Within r2SCAN, an Al dopant on a Hf site (Al_Hf) in t-hafnium dioxide is found to have a displacement of the Al atom from the lattice site (charge +1) of 0.29 Å.